Calculations on an O vacancy near the interface of amorphous HfO2 on amorphous SiO2 (model 2) (0.3 Å into the amorphous HfO2 from interface 1) with HSE06 (remark: one site in one model; shallow levels aren't counted; a lower structure may be missing) yield a stable charge state at the a-HfO2 VBM of 2 e and an equilibrium charge state at EF = EC in a-HfO2 of 0.00 e.

With r²SCAN, we obtain for a Ca(Zr)-Vac(O) pair in baddeleyite (ZrO2) (in its lowest form at each charge) (remark: not checked against measurements) a lowest principal elastic dipole moment at charge -2 and EF = Ev (positive sign: defect expands the lattice) of 5.1 eV, a middle principal elastic dipole moment at charge -2, Fermi level at VBM (sign convention: positive expands the crystal) of 5.9 eV and a maximum principal elastic dipole, charge -2, EF − E_VBM = 0 (positive for expansion) of 14.1 eV.

With r2SCAN+rVV10, we obtain for HBr on GaAs(100)-(2×2) whose outermost layer consists of As-S pairs (coverage 0.78 per nm², intact) a d_min(H···S) for Br-H···S hydrogen bonds donated by the adsorbate of 2.08 Å and a largest Δd(Br-H) on adsorption of 0.057 Å.

Calculations on the point defect Pd(Bi) in rhombohedral Bi2Te3 (#166) with r2SCAN+rVV10 yield a QTAIM charge of the Pd atom with the defect in the 0 charge state of 0.01 e and a QTAIM charge of the Pd atom with the defect in the -3 charge state of -0.29 e.

Calculations on an O atom (bonded to 2 In and 1 Ga; 2.64 Å from the defect) at interstitial H (charge +1; as a hydroxyl; nearest metals Ga at 2.5 Å, Ga at 2.7 Å, Ga at 2.7 Å, In at 2.7 Å and Ga at 3.3 Å) in amorphous In-Ga oxide (In:Ga = 1:2) with LAK on r2SCAN geometries (remark: such values missed their lab check; a learned potential made the glass) yield a ¹⁷O QCC (C_Q) of 5.32 MHz.

With r2SCAN on HSE06 geometries, we obtain for a Sc(Si)-O(i) pair in 4H-SiC (4H polytype, charge +1, spin 1, on the quasi-cubic site of Si, about C1 symmetry) (remark: such values missed their lab check; the ground state is unsure; not corrected for spin contamination) a spin-spin dipolar zero-field splitting parameter D of 1495 MHz and a spin-spin ZFS parameter abs(ESS) of 408 MHz.

Calculations on atomic Cl adsorbed on Si-terminated IrSi(011) (axes b < a < c) precovered with 7.6 Cl per nm² (1.57 nm² cell) with RPBE//rev-vdW-DF2 (remark: the same calculation in rev-vdW-DF2 missed its lab check on clean surfaces; the layer rearranges into a higher form than its reference, and a lower one may exist) yield an adsorbate binding energy (negative = attractive) of -1.64 eV and an adsorption energy relative to that on the clean surface (positive = destabilized) of 1.66 eV.

Calculations on Al(C2H5)(acetylacetonate) adsorbed on Al/Ru-terminated RuAl(110) (acac: acetylacetonate) with RPBE//rev-vdW-DF2 (remark: the same calculation in rev-vdW-DF2 missed its lab check) yield a formation energy ΔEf with respect to solid aluminum and gaseous CH4, H2O and H2 of 5.99 eV.

Calculations on a Fe(Ga)-P(N) pair in GaN (charge -1, spin 2, about Cs symmetry, nucleus: Ga with 4 N at 1.90 to 1.96 Å, 3.22 Å from the atom with the most spin, mean of 2 alike) with DD-PBE0 on HSE06 geometries (remark: the isotropic part lacks core polarization) yield a gallium-69 contact hyperfine constant of 11.3 MHz and a dipolar hyperfine coupling T(⁶⁹Ga) (A∥ = A_iso + 2T) of 0.76 MHz.

With PBEsol ΔSCF on r2SCAN+rVV10 geometries, we obtain for a C atom (in C4H11NSi; bonded to 2 H, N and C) of reacted SiH3(NEt2) (split into C4H11NSi (on Mo) and 2 × H (on Mo)) on bare Mo(110) (coverage 0.89 per nm²) (remark: not checked against measurements; other products may be lower) a core-level C 1s binding-energy shift (relative to C bonded to 2 H, N and C in gaseous SiH3(NEt2), after adding the adsorbate-free surface's work function) of -0.85 eV.

Calculations on Be on W's site in amorphous W36Si14N50 (mean over sites) with r²SCAN (remark: a learned potential made the glass) yield a magnetic moment on Be of 0 μB and a shortest interatomic distance from Be of 1.66 Å.

Calculations on the aqueous oxidation of the Si-Ge bond of Si(GeH3)3-GeH3 (a cluster model of SiGe) by H2O2 with HF (3 further explicit waters, etchant at 1 mol/L, its parts already together, one-step oxidation) with PBE0-D3(BJ)/SMD//B3LYP-D4 (remark: this method missed its lab check; the change with temperature is unreliable; ωB97M-V's barriers for Ge and SiGe are far above those from measured etch rates) yield a log10 of the reaction rate per bond in 1/s from the Eyring equation at 80 °C with the preassociated etchant complex at 1 M of -8.5.

Calculations on a Ti atom (bonded to 5 N at 2.11 to 2.16 Å and 1 Si at 2.78 Å; 1.9 Å from the defect's centre; in the electrode's outer plane) at an O vacancy (1.9 Å into the amorphous SiO2 from the electrode's outer plane) in a stack of amorphous SiO2 capacitor with TiN(001) electrodes and 1.7 excess O atoms per nm² with PBEsol ΔSCF on r2SCAN geometries (remark: atoms' shifts narrowly missed their lab check; one small model of the interface) yield a Ti 2p core-level shift relative to the same atom in the defect-free structure of -0.43 eV, an initial-state contribution to the Ti 2p core-level shift relative to the same atom without the defect of -0.32 eV and a final-state contribution to the Ti 2p core-level shift relative to the same atom without the defect of -0.11 eV.

With r2SCAN+rVV10 on rescaled r2SCAN geometries, we obtain for the bound Br–vacancy pair, with the vacancy on the Ti site, in TiAlN2 (#141) (Br next to 6 N and 3 Ti and 1 Al, one Al atom moved from its own site to a site of Ti, including the vacancy's formation, Br taken from HBr with release of H2, removed Ti referred to the pure element) (remark: not checked against measurements) an energy of solution ΔE_sol (ZPE not included) of 10.44 eV and a ZPE-corrected solution energy (ZPE from r2SCAN) of 10.46 eV.

Calculations on one triplet O2 molecule in a-MgAl2O4 with r2SCAN+rVV10 (remark: not checked against measurements; a learned potential made the glass; the search can miss sites where the gas takes an electron or reacts; for the intact gas, which may also react with the glass; in some cells the gas is partly an ion, which semilocal DFT favours, or some of the gas's spin passes to the glass, or one of the path's saddles is unconfirmed, so the barrier may be too low, or a lower path may be missing, or what the saddle joins is unconfirmed, or another electronic state may be lower, or the top is approximate, as no saddle converged, or the gas reacts beyond the saddle, or the barrier is only a lower bound for its path) yield a gas permeation barrier, taken as the maximum insertion energy along the easiest path through the glass with respect to the free gas (median of 5 supercells) of 3.14 eV, an E_top − E_gas for permeation, ZPE included (highest point of the easiest path through the glass above the free-gas level, 5-cell median) of 3.20 eV, a median of ETS − E_min for diffusion over 5 cells (TS: highest point of the easiest path through the glass, min: lowest-energy site) of 2.78 eV and an E_top − E_site for diffusion, ZPE included (highest point of the easiest path through the glass above the lowest-energy site, 5-cell median) of 2.78 eV.

With PBEsol ΔSCF on r2SCAN+rVV10 geometries, we obtain for a C atom (in C8H20N2OTa; bonded to 2 H, N and C; C-N 1.46 Å, C-C 1.52 Å) of the adsorbed product of the step O-Ta(NtBu)(NEt2)2* + H2O → O-Ta(NtBu)(NEt2)(OH)* + HNEt2 (earlier: Ta(NtBu)(NEt2)3 binds at O-H and loses NEt2 as HNEt2) on amorphous Ta2O5 with 4.7 OH per nm² (coverage 0.79 per nm²) (remark: not checked against measurements; one small patch, and a learned potential made the glass; the surface is metastable, as it has a lower form; the product may have lower forms) a core-level C 1s binding-energy shift (relative to C bonded to 2 H, N and C in gaseous Ta(NtBu)(NEt2)3, a mean over 6 such atoms) of -0.76 eV.

With rev-vdW-DF2, we obtain for H loss from Ti(CH3)Cl3* to give Ti(CH2)Cl3* and H* on the Si-terminated (111) facet of C54-type TiSi2 already carrying 8.8 Si adatoms per nm² (1.36 nm² cell) (remark: this method missed its lab check on clean surfaces' barriers; only an estimate, as no saddle converged) an activation energy from the adsorbed reactant of 0.88 eV and an ETS relative to the gas-phase reactant of 0.39 eV.

With ωB97X-D3(BJ), we obtain for the gas-phase protolysis BBr3 + CH3CH(CH3)OH → BBr2OCH(CH3)2 + HBr a reacting B-Br bond length in reactant 1 of 1.89 Å, a Mayer bond index for the B-Br bond that reacts in the first reactant of 1.38, a Hirshfeld charge q_B in reactant 1 of 0.09 e, a R_H–O (reacting bond in reactant 2) of 0.96 Å and a Mayer bond order in reactant 2 of the H–O bond involved in the reaction of 0.98.

Calculations on the reaction S-S + NH3 → S-NH2 + H-S of one molecule with one S-S bond in a-GeS2 (at one 2.06 Å bond picked as typical, with the attacked S bonded to 1 S and 1 Ge, and the leaving S to 1 S and 1 Ge at an angle of 94° to the bond) with transition-state theory on r2SCAN+rVV10 (remark: not checked against measurements; a learned potential made the glass; other bonds change too; may be several orders of magnitude too high; the highest of 2 saddles; includes the molecule's move from another atom, where it may react more easily; no tunnelling or back reaction) yield a lg k at 25 °C (rate constant k in s⁻¹, reactant molecule already beside the bond) of -23.4.

Calculations on the reaction 3 MoBr4(g) + SiHCl3(g) + 11/2 H2(g) → Mo3Si(s) + 3/2 Br2(g) + 9 HBr(g) + 3 HCl(g) with CCSD(T) with measured sublimation enthalpies and rev-vdW-DF2's formation energy of the solid yield a ΔrH(298 K) of 2.08 eV.

With RPBE//rev-vdW-DF2, we obtain for the surface reaction TiF4* + SiCl3* ⟶ TiF3* + SiCl3F* on the Si/Ti-terminated Ti5Si3(0001) slab (remark: this method puts whole depositions too far uphill; the program warned about an electronic state) a ΔE_rxn (species adsorbed separately) of 0.39 eV.

Calculations on MgZnO2 (Pmc21) with W on 6.25% of the Zn sites (1.3×10²¹ cm⁻³) (ordered alloy, periodic array of neutral dopants, at the undoped r2SCAN lattice, site symmetry 1, no spin-orbit coupling) with r²SCAN (remark: not checked against measurements; another form is close in energy, and other methods may prefer it) yield a conduction band velocity normalized to the undoped band's at the level one electron per dopant would reach (corrected for the dopant array's band folding) of 0.77, a conduction-band spectral weight after unfolding, at the energy one electron per impurity atom would reach of 70 %, a proportion of conduction-band wavefunction weight on W sites at EF assuming one electron per dopant of 19 % and a host CB weight on the substitution site before doping (at EF for one electron per dopant) of 1.9 %.

With r2SCAN on HSE06 geometries, we obtain for a Sc(Al)-Ti(Al) pair in AlN (charge 0, spin 1/2, about Cs symmetry, nucleus: Al with 4 N at 1.88 to 1.91 Å, 3.02 Å from the atom with the most spin) a Voronoi spin population of the atom of 0.008 electrons.

Calculations on an O atom (bonded to 2 Si at 1.68 to 1.78 Å and 1 Hf at 2.50 Å; 1.8 Å from the defect's centre; 0.3 Å into the amorphous HfSiO4 from the interface) at a Si dangling bond (backed by two Si and one O) (charge -1; 0.3 Å into the Si from the interface) in a stack of HfSiO4/Si(001) interface with r2SCAN ΔSCF on HSE06 geometries (remark: atoms' shifts narrowly missed their lab check; one small model of the interface) yield an O 1s chemical shift from the average binding energy in the bulk-like region of the amorphous HfSiO4 in the absence of the defect of -0.62 eV.